DFT results

| crystal | symmetry | case | lab value | theory | computed electronic band gap [eV] |
|---|---|---|---|---|---|
| Mn₄Fe₃Pd | Fmmm | - | - | PBEsol | 0.0 |
| Nb3Ag | Pm-3n | - | Nb3Ag (phase not stated): band gap 0 eV (a metal, no gap) | LDA | 0.0 |
| MgHg₇S₄Se₄ | P3m1 | +2.4% biaxial strain in the (11-20) plane | - | PBEsol | 0.0 |
| HgPb₂SnTe₄ | P2/m | - | - | r2SCAN+rVV10+SOC | 0.0 |
| BaSrCa₄P₂Bi₂ | P4mm | P4mm order with 0% unlike pairs | - | HSE06 | 1.5 |
| MgLa2SnO6 | R-3 | - | - | r2SCAN | 5.0 |
| Ca₂PI | P3m1 | - | - | PBE0 | 3.8 |
| PtV₂S₆ | C2/m | +2% uniaxial strain along [010], other dimensions held | - | rVV10 | 0.0 |
| TiNbGe₂Si₂ | C2 | -2.4% uniaxial strain along [010] | - | LDA | 0.0 |
| ZrPdPtTl | F-43m | - | - | HSE06 | 0.0 |
| MgHg₂Te₃ | Cc | - | - | HSE06 | 1.0 |
| Sr₂Ag₂SeTeF₂ | P4mm | - | - | HSE06 | 1.9 |